First-principles data

Task: estimate the r2SCAN+rVV10 result for the reaction O-H* + NbF5 → O-NbF4* + HF (first ligand exchange) on α-cristobalite SiO2(101) at a hydroxyl coverage of 4.9 nm⁻² (one OH per silanol Si) (periodic cell with a 1.63 nm² cross section).
Answer: position of the slab's highest filled level on the vacuum scale following the reaction and release of any volatile product -8.34 eV, energy of the slab's lowest unoccupied state relative to the vacuum level after reaction and removal of any gas-phase product -4.15 eV and change in slab dipole per cell along the outward normal from before to after the step, once any volatile product has left -0.15 e Å

Q: What does r2SCAN+rVV10 give for the etch step (*N)2SnF2 + HF(g) + H2O(g) → (*N)SnF3···*NH + H2O(g) (HF adding across the Sn-N back bond, with H2O as the proton's relay; once the site has reacted with 1 HF; Sn in place of the reacting Si atom; the site also has a dative bond to *NH2) on β-Si3N4(0001) with a mixed termination of 6.0 NH2 nm⁻² and 6.0 NH nm⁻² (periodic slab with a lateral area of 1.50 nm²)?
A: The highest occupied eigenvalue of the reacted slab, referenced to the vacuum level, with no gas-phase products present is -4.97 eV, the slab LUMO energy vs. vacuum after reaction, with any gas-phase product removed is -0.98 eV and the dipole moment change Δμz per cell (z pointing out of the surface, after minus before the step, any volatile product removed) is -0.21 e Å.

Q: What does r2SCAN+rVV10 give for the etch step (*Si)Si(OH)3 + H2O(g) + H2O(g) → *SiH + H2O(g) + Si(OH)4(g) (H2O breaking the last Si-Si back bond, with a second H2O as the proton's relay; once the site has reacted with 2 H2O) on Si(111) surface with each topmost Si atom bonded to one H atom (periodic slab with a lateral area of 1.15 nm²) (remark: its k-points omit Γ, so the gap may be too wide; may include the relief of strain in an etched pit)?
A: The highest occupied eigenvalue of the reacted slab, referenced to the vacuum level, with no gas-phase products present is -5.07 eV and the slab LUMO energy vs. vacuum after reaction, with any gas-phase product removed is -3.58 eV.

Q: What does r2SCAN+rVV10 give for a full inhibitor layer of aniline (bound by aniline → aniline*) on non-crystalline HfO2 with an areal fluorine density of 6.7 atoms nm⁻² (inhibitor coverage 3.3 nm⁻² (molecules), 1.19 nm² cell) (remark: one patch of a glass that a learned potential made; the slab has a lower form)?
A: The highest occupied level of the slab relative to vacuum is -5.29 eV and the conduction band minimum of the slab relative to vacuum is -1.52 eV.